formula & space group & theory & computed energy band gap [eV] & experimental value \\
\hline
Ag2HgSiTe2Se2 & No. 5 & HSEsol & 1.18 & - \\
Pb3GeTe4 & No. 123 & HSE06 & 0.91 & - \\
S (sulphur) & No. 148 & GW (G0W0 from r²SCAN) & 3.49 & S (Fddd): band gap = 2.6 eV (300 K) \\
Sr3Cr2O7 & No. 139 & r²SCAN+U & 0.67 & - \\